DFT results

We ran DFT-PBEsol on CdAlGaS₄ (space group I4̄, tetragonal) and found that its average volume per atom is 22.1 A^3/atom.